Computed values

intermetallic NbRu2Al (space group Fm-3m, cubic), zinc atom occupying an aluminum lattice site, substitution level 1/8 / r2SCAN / electronic density of states near the Fermi level (within about 0.4 eV): 0.239 states/eV per atom
ordered WGe0.8Si1.2 (space group P1, triclinic), neutral vacancy on the germanium sublattice (site 2 of 4), cell size N_atoms = 30 / PBE / electronic density of states near the Fermi level (within about 0.4 eV): 0.318 states/eV per atom
intermetallic Ti6Ir7Al16 (space group Fm-3m, cubic), neutral titanium-on-iridium antisite (site 2 of 2), cell size N_atoms = 29 / LDA / electronic density of states near the Fermi level (within about 0.4 eV): 0.602 states/eV per atom
intermetallic TiTaAl6 (space group P4/mmm, tetragonal), neutral vacancy on the titanium sublattice, cell size N_atoms = 32 / PBE / electronic density of states near the Fermi level (within about 0.4 eV): 0.316 states/eV per atom
IrPt3Ge2Si2 (space group Pm, monoclinic), arsenic atom occupying a germanium lattice site (next to 2 Ge, 1 Ir and 5 Pt), with 25% arsenic / r2SCAN / electronic density of states near the Fermi level (within about 0.4 eV): 0.280 states/eV per atom
intermetallic LiPd7 (space group Fm-3m, cubic) / PBEsol (remark: doubtful) / electronic density of states near the Fermi level (within about 0.4 eV): 1.137 states/eV per atom
TaMoCN (space group P-6m2, hexagonal), boron atom occupying a carbon lattice site, with 25% boron / LDA / electronic density of states near the Fermi level (within about 0.4 eV): 0.535 states/eV per atom
intermetallic MgAl3 (space group Cmmm, orthorhombic), lead atom occupying an aluminum lattice site (next to 8 Al and 4 Mg), substitution level 1/24 / PBE / electronic density of states near the Fermi level (within about 0.4 eV): 0.350 states/eV per atom